A Cr substitutional on Ta in 1T-TaS2 (P-3m1) (25% Cr) was studied in rVV10, where its D(E) averaged from about 0.4 eV below to about 0.4 eV above E_F equals 0.367 states/eV per atom, its electron spin polarization in an energy window around E_F equals -13.00 %, its total spin magnetic moment of the cell equals 2.458 μB and its maximum local spin moment equals 2.460 μB.